Calculated properties

With r2SCAN+rVV10, we obtain for one Y atom on free-standing monolayer 1H-MoSe2 with O in place of one Se of the upper face (at the transition state for passing through) a minimum Y–Mo separation of 3.05 Å and a sheet distortion energy (E_dist) of 7.71 eV.